porous organosilicate glass (SiCOH) with two methyl groups to three Si (modelled as Si27C18O45H54), one CO molecule, at one cell's bottleneck, centred 2.93 Å from the nearest atom of the undisturbed glass, closest contact C to H 2.85 Å
functional: rev-vdW-DF2 on r2SCAN+rVV10 geometries
remark: not checked against measurements; the glass is a bond-switching model; what the saddle joins is unconfirmed; a lower path may be missing; the top is approximate, as no saddle converged
percolation barrier for permeation through the glass, measured from the free gas: -0.12 eV
percolation barrier for diffusion through the glass, measured from the deepest site: 0.10 eV

gaseous ZrS2, name: zirconium disulfide
functional: binary-encounter-Bethe (BEB) theory on Hartree-Fock orbitals with an ωB97M-V threshold
remark: not checked against measurements; Hartree-Fock's electronic state may differ from DFT's
total electron impact ionisation cross-section at 10 eV: 0.551 Å²
total electron impact ionisation cross-section at 12 eV: 2.50 Å²
total electron impact ionisation cross-section at 15 eV: 5.39 Å²
total electron impact ionisation cross-section at 20 eV: 8.74 Å²
total electron impact ionisation cross-section at 30 eV: 12.2 Å²
total electron impact ionisation cross-section at 50 eV: 14.0 Å²

hydrogenated amorphous silicon nitride (SiN:H) with 20% H (modelled as Si44N62H26), reaction Si-H + NH3 → Si-NH2 + H2 of one molecule with one Si-H bond, at one 1.48 Å bond picked for a low transition state, with the attacked Si bonded to H at 1.48, N at 1.78, N at 1.81 and N at 1.82 Å, and the leaving H to 1 Si
functional: transition-state theory on r2SCAN+rVV10
remark: not checked against measurements; the glass is a bond-switching model; no tunnelling or back reaction
log10 of the pre-exponential factor in s⁻¹ at 900 °C, including the zero-point contribution: 11.9

amorphous SiO2 with 4.1 OH per nm², adsorbed product of the step O-H* + O-Mo(NtBu)2(NMe2)* → (O)2Mo(NtBu)2* + HNMe2 (earlier: Mo(NtBu)2(NMe2)2 binds at O-H and loses NMe2 as HNMe2), coverage 0.69 per nm²
functional: r2SCAN on r2SCAN+rVV10 geometries
remark: one small patch, and a learned potential made the glass; the surface is metastable, as it has a lower form; the product may have lower forms
E_vac(with adsorbate) − E_vac(without adsorbate): -0.57 eV

N₂H₄* dissociation to NH₂NH* and H* on the Mo(110) surface at a Cp precoverage of 2.3 nm⁻², 1.75 nm² cell
functional: harmonic transition-state theory on optB88-vdW//rev-vdW-DF2
remark: the same calculation in rev-vdW-DF2 missed its lab check on clean surfaces' barriers; the barrier may be too high, as the path starts above the reactants' lowest state
lg(k_fwd/s⁻¹) at 200 °C: 7.6
lg(k_fwd/s⁻¹) at 300 °C: 8.5
lg(k_fwd/s⁻¹) at 400 °C: 9.2
log10 of the reverse rate coefficient in s⁻¹ per surface site at 300 °C, for unit coverages of the reacting species: -4.7

α-Al2O3 in R-3c, N migration by the vacancy mechanism, path: the lowest for long-range travel, on O's site, paired with a vacancy of O, charge +1
functional: r2SCAN meta-GGA
remark: a rival form or path lies close; not checked against measurements
migration energy E_m at ΔV/V_0 = -1.5% (hydrostatic): 2.804 eV
migration energy E_m at ΔV/V_0 = +1.5% (hydrostatic): 2.513 eV
migration energy at -2% biaxial strain in the (001) plane: 3.205 eV
migration energy at +2% biaxial strain in the (001) plane: 2.154 eV
lowest migration barrier over all orientations with uniaxial stress along [100] giving -1% strain: 2.724 eV
lowest migration barrier over all orientations with uniaxial stress along [100] giving +1% strain: 2.577 eV

non-crystalline Ga-Zn oxide of metal composition Ga:Zn = 1:2, O atom (of a hydroxyl; neighbours Zn at 1.89 Å (which has 4 O), Zn at 2.13 Å (6 O); H at 0.967 Å; 0.97 Å from the defect) at interstitial H (charge -1; as a hydroxyl; nearest metals Ga at 2.3 Å, Zn at 2.3 Å, Zn at 2.4 Å, Zn at 2.6 Å and Zn at 2.7 Å)
functional: r2SCAN ΔSCF
remark: a learned potential made the glass; metals trap two of the electrons, and in HSE06 such forms are almost never as stable as charge +1; includes a lasting rearrangement of the glass; without the cell's charged background, about 0.2 eV higher per unit of positive charge
O 1s XPS binding energy shift vs. the mean over O atoms in the defect-free film: 0.44 eV

CH₃CH₂OH* dissociation to CH₃CH₂O* and H* on the Ru(0001) surface at a Cp precoverage of 1.9 nm⁻², 1.59 nm² cell
functional: r2SCAN+rVV10//rev-vdW-DF2
remark: the same calculation in rev-vdW-DF2 missed its lab check on clean surfaces' barriers; any barrier to entering the layer is left out
transition-state energy relative to the gas-phase reactant: -0.28 eV

wurtzite AlN co-doped with Mg (25% of cation sites) and Si (25% of cation sites), stress-free, one quasi-random Al24Mg12Si12N48 cell, uniform polarization reversal through the layered hexagonal structure
functional: r2SCAN+rVV10
volume per cation at the transition state: 19.71 Å³
c/a at the transition state: 1.268
calculated energy gap (at the transition state): 2.70 eV

amorphous In-Ga-Zn-O (In:Ga:Zn = 2:1:2), Zn atom (bonded to 4 O; 2.28 Å from the defect) at interstitial H (charge -1; as a hydroxyl; nearest metals Zn at 2.3 Å, Ga at 2.5 Å, Ga at 2.5 Å, Zn at 2.6 Å and Zn at 2.8 Å)
functional: LAK on r2SCAN geometries
remark: such values missed their lab check; a learned potential made the glass; metals trap two of the electrons, and in HSE06 such forms are almost never as stable as charge +1
⁶⁷Zn quadrupole coupling constant (C_Q): 21.1 MHz

non-crystalline In-Zn oxide of metal composition In:Zn = 1:3, O atom (bonded to 2 In and 1 Zn at 1.92 to 2.15 Å), defect-free, quenched sample 1
functional: r2SCAN meta-GGA
remark: such values missed their lab check; a learned potential made the glass
C_Q(¹⁷O): 3.49 MHz
EFG tensor asymmetry: 0.40

the reaction CH3CH2I* → C2H5* + I* on Ir(111)
functional: harmonic transition-state theory on optB88-vdW//rev-vdW-DF2
remark: the same calculation in rev-vdW-DF2 missed its lab check on barriers; further bonds break past the saddle
lg(k_fwd/s⁻¹) at 200 °C: 11.2
lg(k_fwd/s⁻¹) at 300 °C: 11.5
lg(k_fwd/s⁻¹) at 400 °C: 11.7
log10 of the reverse rate coefficient in s⁻¹ per surface site at 300 °C, for unit coverages of the reacting species: 0.8
log10 of the reactive sticking coefficient at 300 °C: 0.0